Crystal	Case	Functional	Remark	Result
bare tungsten(110)	reaction [C3H7O]* + HfCp(NMe2)3 → NMe2* + [C3H7O]Hf(C5H5)(NMe2)2 (HfCp(NMe2)3 = (cyclopentadienyl)tris(dimethylamido)hafnium) at a full inhibitor layer of isopropanol (bound by iPrOH → C3H7O* + ½ H2; 4.0 per nm²), 1.48 nm² surface unit cell, gas-phase pressure of 10 Pa	transition-state theory on optB88-vdW//r2SCAN+rVV10	not checked against measurements; a structure isn't fully relaxed; an inhibitor lifts off the surface, over an unknown barrier; an upper limit; from a constrained structure, not a true saddle; the final products' energy is unknown; the true top may be higher; with estimated vibrations	log10 of the net rate per site in s⁻¹, ignoring competing reactions (150 °C) -23.6; log10 of the net rate per site in s⁻¹, ignoring competing reactions (250 °C) -20.5; log10 of the net rate per site in s⁻¹, ignoring competing reactions (350 °C) -18.3
a-Si3N4 surface bearing 4.3 NH2 groups and 4.3 NH groups per nm²	reaction [C5HF6O2]* + Ru(tmm)(CO)3 → [C5HF6O2]Ru(tmm)(CO)2* + CO (Ru(tmm)(CO)3 = tricarbonyl(trimethylenemethane)ruthenium) at a full inhibitor layer of hexafluoroacetylacetone (enol) (bound by Hhfac + NH2* → C5HO2F6* + NH3; 1.7 per nm²), 1.16 nm² surface unit cell, gas-phase pressure of 10 Pa	transition-state theory on HSE06-D3(BJ)//r2SCAN+rVV10	not checked against measurements; its edge-sharing tetrahedra may be unusually reactive; one patch of a glass that a learned potential made; the slab has a lower form; with estimated vibrations	log10 of the net rate per site in s⁻¹, ignoring competing reactions (150 °C) -21.9; log10 of the net rate per site in s⁻¹, ignoring competing reactions (250 °C) -17.8; log10 of the net rate per site in s⁻¹, ignoring competing reactions (350 °C) -14.9
bare ruthenium(0001)	reaction Hf(NEtMe)4 → C12H31HfN4* + H* (by C-H scission; Hf(NEtMe)4 = tetrakis(ethylmethylamido)hafnium) at a full inhibitor layer of aniline (bound by aniline → C6H6N* + ½ H2; 1.9 per nm²), 1.57 nm² surface unit cell, gas-phase pressure of 10 Pa	transition-state theory on r2SCAN+rVV10	not checked against measurements; assumes that the H is carried off; with estimated vibrations	log10 of the net rate per site in s⁻¹, ignoring competing reactions (150 °C) -1.0; log10 of the net rate per site in s⁻¹, ignoring competing reactions (250 °C) -2.1; log10 of the net rate per site in s⁻¹, ignoring competing reactions (350 °C) -2.9
a-SiO2 (4.1 OH/nm²)	reaction O-H* + MoF6 → O-MoF5* + HF at a full inhibitor layer of trimethoxy(propyl)silane (bound by Si(nPr)(OMe)3 + H* → SiC5H13O2* + CH4O; 2.8 per nm²), 1.45 nm² surface unit cell, gas-phase pressure of 10 Pa	transition-state theory on rev-vdW-DF2//r2SCAN+rVV10	not checked against measurements; one patch of a glass that a learned potential made; the slab has a lower form; with estimated vibrations	log10 of the net rate per site in s⁻¹, ignoring competing reactions (250 °C) -21.0; log10 of the net rate per site in s⁻¹, ignoring competing reactions (400 °C) -16.2; log10 of the net rate per site in s⁻¹, ignoring competing reactions (550 °C) -13.0
a-Al2O3 (7.2 OH/nm²)	reaction Mo(cht)(CO)3 → Mo(cht)(CO)2* + CO (Mo(cht)(CO)3 = tricarbonyl(cycloheptatriene)molybdenum) at a full inhibitor layer of acetic acid (bound by AcOH + OH* → C2H3O2* + H2O; 5.4 per nm²), 1.11 nm² surface unit cell, gas-phase pressure of 10 Pa	transition-state theory on r2SCAN+rVV10	not checked against measurements; a surface atom is drawn up, over an unknown barrier; from a constrained structure, not a true saddle; one patch of a glass that a learned potential made; the final products' energy is unknown; the reference layer relaxed to a lower form; the slab has a lower form; with estimated vibrations	log10 of the net rate per site in s⁻¹, ignoring competing reactions (150 °C) -38.5; log10 of the net rate per site in s⁻¹, ignoring competing reactions (250 °C) -31.6; log10 of the net rate per site in s⁻¹, ignoring competing reactions (350 °C) -26.8
amorphous HfO2 with 6.7 OH per nm²	reaction Ru(tmm)(CO)3 → Ru(tmm)(CO)2* + CO (Ru(tmm)(CO)3 = tricarbonyl(trimethylenemethane)ruthenium) at a full inhibitor layer of acetylacetone (enol) (bound by Hacac + OH* → C5H7O2* + H2O; 3.3 per nm²), less one molecule per cell,, 1.19 nm² cell, gas at 10 Pa	transition-state theory on optB88-vdW//r2SCAN+rVV10	not checked against measurements; from a constrained structure, not a true saddle; one patch of a glass that a learned potential made; with estimated vibrations	log10 of the net rate per site in s⁻¹, ignoring competing reactions (150 °C) -20.0; log10 of the net rate per site in s⁻¹, ignoring competing reactions (250 °C) -16.3; log10 of the net rate per site in s⁻¹, ignoring competing reactions (350 °C) -13.7
bare molybdenum(110)	reaction [C6H5N]H* + ZnEt2 → [C6H5N]ZnEt* + C2H6 (ZnEt2 = diethylzinc) at a full inhibitor layer of aniline (bound by aniline → C6H6N* + ½ H2; 2.6 per nm²), 1.54 nm² surface unit cell, gas-phase pressure of 10 Pa	transition-state theory on r2SCAN+rVV10	not checked against measurements; with estimated vibrations	log10 of the net rate per site in s⁻¹, ignoring competing reactions (150 °C) -7.8; log10 of the net rate per site in s⁻¹, ignoring competing reactions (250 °C) -6.3; log10 of the net rate per site in s⁻¹, ignoring competing reactions (350 °C) -5.2
amorphous TiO2 with 4.1 OH per nm²	reaction O-[C4H12NSi]* + Ti(NMe2)4 → O-Ti(NMe2)3* + [C4H12NSi]NMe2* (Ti(NMe2)4 = tetrakis(dimethylamido)titanium) at a full inhibitor layer of bis(dimethylamino)dimethylsilane (bound by SiMe2(NMe2)2 + H* → SiC4H12N* + C2H7N; 2.0 per nm²), less one molecule per cell,, 1.46 nm² cell, gas at 10 Pa	transition-state theory on HSE06-D3(BJ)//r2SCAN+rVV10	not checked against measurements; from a constrained structure, not a true saddle; one patch of a glass that a learned potential made; the product can fall back, so it assumes a further step that takes 1 s; the true top may be higher; with estimated vibrations	log10 of the net rate per site in s⁻¹, ignoring competing reactions (150 °C) -13.2; log10 of the net rate per site in s⁻¹, ignoring competing reactions (250 °C) -12.1; log10 of the net rate per site in s⁻¹, ignoring competing reactions (350 °C) -12.2
amorphous Si2N2O surface model with NH2, OH and NH groups at respective areal densities of 1.7, 3.4 and 3.4 nm⁻²	reaction NH2* + aniline → NHPh* + NH3, 1.18 nm² surface unit cell, gas-phase pressure of 10 Pa	transition-state theory on rev-vdW-DF2//r2SCAN+rVV10	this method missed its lab check on sticking probabilities; a lower path may exist; its edge-sharing tetrahedra may be unusually reactive; one patch of a glass that a learned potential made; the slab has a lower form	log10 of the net rate per site in s⁻¹, ignoring competing reactions (150 °C) -11.4; log10 of the net rate per site in s⁻¹, ignoring competing reactions (250 °C) -9.6; log10 of the net rate per site in s⁻¹, ignoring competing reactions (350 °C) -8.3; log10 of the net rate per site in s⁻¹, ignoring competing reactions (450 °C) -7.3